crystal & space group & functional & result \\
\hline
Sr3Zn4Sn2 & C2/m & r²SCAN & NN Zn–Zn separation 2.53 angstrom; minimum Zn–Sn interatomic distance 2.72 angstrom; minimum Sr–Zn interatomic distance 3.40 angstrom \\
Au15Bi2Ca2 & R-3m & r²SCAN & NN Au–Au separation 2.75 angstrom; minimum Au–Bi interatomic distance 2.97 angstrom; minimum Ca–Au interatomic distance 3.27 angstrom \\